First-principles data

the TiGa₂ (001) surface (I4₁/amd, No. 141) (6.0 Å thick film) was studied in vdW-DF-cx (remark: doubtful), where its density of states N(E) averaged over approximately EF ± 0.2 eV equals 0.488 states/eV per atom.
Within PET-MAD-S 1.6 (machine-learned potential), Ti₂VSi₂Ge (Cmmm, No. 65) is found to have a bulk modulus B0 of 133 GPa.
Within HISS, a film, in (112̄0) orientation, of GdCuO₂ (ca. 7 Å thick, in the ordered crystal's own setting) is found to have a maximum local spin moment of 6.909 μB.
Within PBEsol, the (0001) surface of La3Co3Sb (P63/m) (8.5 Å film) is found to have a net magnetic moment μ of 0.00 μ_B/atom.